First-principles data

Task: estimate the HSE06 result for B on C's site next to Ge on Si's site in 4H-SiC in P63mc (in its lowest form at each charge) (remark: not checked against measurements).
Answer: ε(0/-1) − E_VBM at ΔV/V = -1.5% (hydrostatic) 0.707 eV, ε(0/-1) − E_VBM at ΔV/V = +1.5% (hydrostatic) 0.685 eV, ε(0/-1) − E_VBM at -2% biaxial (001) strain 0.739 eV, ε(0/-1) − E_VBM at +2% biaxial (001) strain 0.559 eV, (0/-1) charge transition level above the VBM at -1% strain under uniaxial stress along [100], most favorable defect orientation 0.714 eV and (0/-1) charge transition level above the VBM at +1% strain under uniaxial stress along [100], most favorable defect orientation 0.687 eV

Task: estimate the HSE06 result for a nearest-neighbor Zr_Al–Sc_Al pair in aluminium nitride (ground-state configuration in each charge state) (remark: its two charges lie on unlike sites or axes; not checked against measurements).
Answer: ε(+1/0) − E_VBM at ΔV/V = -1.5% (hydrostatic) 4.374 eV, ε(+1/0) − E_VBM at ΔV/V = +1.5% (hydrostatic) 4.297 eV, ε(+1/0) − E_VBM at -2% biaxial (001) strain 4.419 eV, ε(+1/0) − E_VBM at +2% biaxial (001) strain 4.213 eV, (+1/0) charge transition level above the VBM at -1% strain under uniaxial stress along [100], most favorable defect orientation 4.336 eV and (+1/0) charge transition level above the VBM at +1% strain under uniaxial stress along [100], most favorable defect orientation 4.300 eV

Task: estimate the HSE06 result for a nearest-neighbor N_Ge–C_Ge pair in germanium (ground-state configuration in each charge state).
Answer: ε(-1/-2) − E_VBM at ΔV/V = -1.5% (hydrostatic) 0.621 eV, thermodynamic transition level -1/-2 above the valence band edge for -2% biaxial strain on (001), in the most stable defect orientation 0.372 eV, (-1/-2) charge transition level above the VBM at -1% strain under uniaxial stress along [110], most favorable defect orientation 0.408 eV and (-1/-2) charge transition level above the VBM at +1% strain under uniaxial stress along [110], most favorable defect orientation 0.351 eV

Task: estimate the HSE06 result for a vacancy of Ga in zinc-blende GaSb in F-43m (in its lowest form at each charge) (remark: not checked against measurements).
Answer: ε(-2/-3) − E_VBM at ΔV/V = -1.5% (hydrostatic) 0.412 eV, ε(-2/-3) − E_VBM at ΔV/V = +1.5% (hydrostatic) 0.400 eV, thermodynamic transition level -2/-3 above the valence band edge for -2% biaxial strain on (001), in the most stable defect orientation 0.408 eV, thermodynamic transition level -2/-3 above the valence band edge for +2% biaxial strain on (001), in the most stable defect orientation 0.305 eV, (-2/-3) charge transition level above the VBM at -1% strain under uniaxial stress along [110], most favorable defect orientation 0.397 eV and (-2/-3) charge transition level above the VBM at +1% strain under uniaxial stress along [110], most favorable defect orientation 0.390 eV

Task: estimate the HSE06 result for a nearest-neighbor Fe_Ga–Be_Ga pair in gallium mononitride (ground-state configuration in each charge state) (remark: its two charges lie on unlike sites or axes; not checked against measurements).
Answer: ε(+1/0) − E_VBM at ΔV/V = -1.5% (hydrostatic) 0.037 eV, ε(+1/0) − E_VBM at -2% biaxial (001) strain 0.183 eV and (+1/0) charge transition level above the VBM at -1% strain under uniaxial stress along [100], most favorable defect orientation 0.016 eV

Q: What does HSE06 give for a nearest-neighbor Na_i–Sn_Si pair in quartz (silicon(IV) oxide) in #154 (ground-state configuration in each charge state) (remark: the supercell may bias an open shell's anisotropy; depends on the cell's size; not checked against measurements)?
A: The ε(+1/0) − E_VBM at ΔV/V = -1.5% (hydrostatic) is 4.859 eV, the ε(+1/0) − E_VBM at ΔV/V = +1.5% (hydrostatic) is 4.751 eV, the ε(+1/0) − E_VBM at -2% biaxial (001) strain is 4.890 eV, the ε(+1/0) − E_VBM at +2% biaxial (001) strain is 4.710 eV, the (+1/0) charge transition level above the VBM at -1% strain under uniaxial stress along [100], most favorable defect orientation is 4.853 eV and the (+1/0) charge transition level above the VBM at +1% strain under uniaxial stress along [100], most favorable defect orientation is 4.757 eV.

Q: What does HSE06 give for a nearest-neighbor Ti_Ga–Li_Ga pair in beta-gallia in #12 (ground-state configuration in each charge state) (remark: the supercell may bias an open shell's anisotropy; not checked against measurements)?
A: The ε(+1/0) − E_VBM at ΔV/V = -1.5% (hydrostatic) is 0.989 eV, the ε(+1/0) − E_VBM at ΔV/V = +1.5% (hydrostatic) is 1.050 eV, the ε(+1/0) − E_VBM at -2% biaxial (001) strain is 0.914 eV, the ε(+1/0) − E_VBM at +2% biaxial (001) strain is 1.058 eV, the ε(+1/0) − E_VBM under [100] uniaxial stress at -1% strain is 0.984 eV and the ε(+1/0) − E_VBM under [100] uniaxial stress at +1% strain is 1.057 eV.

Task: estimate the HSE06 result for a nearest-neighbor Si_Al–Ga_Al pair in alpha-aluminium oxide (ground-state configuration in each charge state) (remark: its two charges lie on unlike sites or axes; not checked against measurements).
Answer: ε(+1/-1) − E_VBM at ΔV/V = -1.5% (hydrostatic) 7.138 eV, ε(+1/-1) − E_VBM at ΔV/V = +1.5% (hydrostatic) 6.872 eV, ε(+1/-1) − E_VBM at -2% biaxial (001) strain 7.295 eV, ε(+1/-1) − E_VBM at +2% biaxial (001) strain 6.500 eV, (+1/-1) charge transition level above the VBM at -1% strain under uniaxial stress along [100], most favorable defect orientation 7.055 eV and (+1/-1) charge transition level above the VBM at +1% strain under uniaxial stress along [100], most favorable defect orientation 6.915 eV

Q: What does HSE06 give for a nearest-neighbor V_P–Cd_In pair in indium monophosphide (ground-state configuration in each charge state)?
A: The ε(+2/0) − E_VBM at ΔV/V = -1.5% (hydrostatic) is 0.385 eV, the ε(+2/0) − E_VBM at ΔV/V = +1.5% (hydrostatic) is 0.603 eV, the thermodynamic transition level +2/0 above the valence band edge for -2% biaxial strain on (001), in the most stable defect orientation is 0.247 eV, the thermodynamic transition level +2/0 above the valence band edge for +2% biaxial strain on (001), in the most stable defect orientation is 0.485 eV, the (+2/0) charge transition level above the VBM at -1% strain under uniaxial stress along [110], most favorable defect orientation is 0.390 eV and the (+2/0) charge transition level above the VBM at +1% strain under uniaxial stress along [110], most favorable defect orientation is 0.496 eV.

Q: What does HSE06 give for Ir on Ga's site in CuAu-I ordered InGaAs2 in P-4m2 (an ordered alloy, in its lowest form at each charge) (remark: the spin is unsure; not checked against measurements)?
A: The ε(+1/0) − E_VBM at ΔV/V = -1.5% (hydrostatic) is 0.369 eV, the ε(+1/0) − E_VBM at ΔV/V = +1.5% (hydrostatic) is 0.382 eV, the ε(+1/0) − E_VBM at -2% biaxial (001) strain is 0.369 eV, the ε(+1/0) − E_VBM at +2% biaxial (001) strain is 0.351 eV, the (+1/0) charge transition level above the VBM at -1% strain under uniaxial stress along [100] of the tetragonal cell, most favorable defect orientation is 0.367 eV and the (+1/0) charge transition level above the VBM at +1% strain under uniaxial stress along [100] of the tetragonal cell, most favorable defect orientation is 0.372 eV.

Task: estimate the HSE06 result for a nearest-neighbor F_O–Ca_Y pair in cubic yttrium(III) oxide in #206 (ground-state configuration in each charge state) (remark: the supercell may bias an open shell's anisotropy; not checked against measurements).
Answer: ε(0/-1) − E_VBM at ΔV/V = -1.5% (hydrostatic) 5.442 eV, ε(0/-1) − E_VBM at ΔV/V = +1.5% (hydrostatic) 5.368 eV, thermodynamic transition level 0/-1 above the valence band edge for -2% biaxial strain on (001), in the most stable defect orientation 5.429 eV, thermodynamic transition level 0/-1 above the valence band edge for +2% biaxial strain on (001), in the most stable defect orientation 5.313 eV, (0/-1) charge transition level above the VBM at -1% strain under uniaxial stress along [110], most favorable defect orientation 5.405 eV and (0/-1) charge transition level above the VBM at +1% strain under uniaxial stress along [110], most favorable defect orientation 5.381 eV

Task: estimate the HSE06 result for Hf on Al's site next to Sr on La's site in rhombohedral LaAlO3 in R-3c (in its lowest form at each charge) (remark: rough, as the host's stress is far from linear; the supercell may bias an open shell's anisotropy; not checked against measurements).
Answer: ε(+2/+1) − E_VBM at ΔV/V = -1.5% (hydrostatic) 0.017 eV, ε(+2/+1) − E_VBM at ΔV/V = +1.5% (hydrostatic) 0.057 eV, ε(+2/+1) − E_VBM at +2% biaxial (001) strain 0.070 eV and (+2/+1) charge transition level above the VBM at +1% strain under uniaxial stress along [100], most favorable defect orientation 0.012 eV

Task: estimate the HSE06 result for Fe_Ge in argutite (germanium oxide) (ground-state configuration in each charge state) (remark: the supercell may bias an open shell's anisotropy; not checked against measurements).
Answer: ε(0/-1) − E_VBM at ΔV/V = -1.5% (hydrostatic) 1.456 eV, ε(0/-1) − E_VBM at ΔV/V = +1.5% (hydrostatic) 1.150 eV, ε(0/-1) − E_VBM at -2% biaxial (001) strain 1.598 eV, ε(0/-1) − E_VBM at +2% biaxial (001) strain 1.060 eV, ε(0/-1) − E_VBM under [100] uniaxial stress at -1% strain 1.343 eV and ε(0/-1) − E_VBM under [100] uniaxial stress at +1% strain 1.269 eV

Q: What does HSE06 give for a nearest-neighbor Nb_Zr–N_O pair in monoclinic zirconium oxide in #14 (ground-state configuration in each charge state) (remark: the supercell may bias an open shell's anisotropy; its two charges lie on unlike sites or axes; not checked against measurements)?
A: The ε(0/-1) − E_VBM at ΔV/V = -1.5% (hydrostatic) is 4.356 eV, the ε(0/-1) − E_VBM at ΔV/V = +1.5% (hydrostatic) is 4.252 eV, the ε(0/-1) − E_VBM at -2% biaxial (001) strain is 4.510 eV, the ε(0/-1) − E_VBM at +2% biaxial (001) strain is 4.142 eV, the ε(0/-1) − E_VBM under [100] uniaxial stress at -1% strain is 4.342 eV and the ε(0/-1) − E_VBM under [100] uniaxial stress at +1% strain is 4.245 eV.

Task: estimate the HSE06 result for a technetium-on-zinc substitution in zinc oxide (ground-state configuration in each charge state) (remark: the spin is unsure; not checked against measurements).
Answer: ε(+3/+2) − E_VBM at ΔV/V = -1.5% (hydrostatic) 1.200 eV, ε(+3/+2) − E_VBM at ΔV/V = +1.5% (hydrostatic) 1.365 eV, ε(+3/+2) − E_VBM at -2% biaxial (001) strain 1.145 eV, ε(+3/+2) − E_VBM at +2% biaxial (001) strain 1.462 eV, (+3/+2) charge transition level above the VBM at -1% strain under uniaxial stress along [100], most favorable defect orientation 1.240 eV and (+3/+2) charge transition level above the VBM at +1% strain under uniaxial stress along [100], most favorable defect orientation 1.287 eV

Task: estimate the HSE06 result for a nearest-neighbor V_C–Sn_C pair in diamond (carbon) (ground-state configuration in each charge state).
Answer: ε(0/-1) − E_VBM at ΔV/V = -1.5% (hydrostatic) 2.323 eV, ε(0/-1) − E_VBM at ΔV/V = +1.5% (hydrostatic) 2.283 eV, thermodynamic transition level 0/-1 above the valence band edge for -2% biaxial strain on (001), in the most stable defect orientation 2.143 eV, thermodynamic transition level 0/-1 above the valence band edge for +2% biaxial strain on (001), in the most stable defect orientation 1.959 eV, (0/-1) charge transition level above the VBM at -1% strain under uniaxial stress along [110], most favorable defect orientation 2.245 eV and (0/-1) charge transition level above the VBM at +1% strain under uniaxial stress along [110], most favorable defect orientation 2.189 eV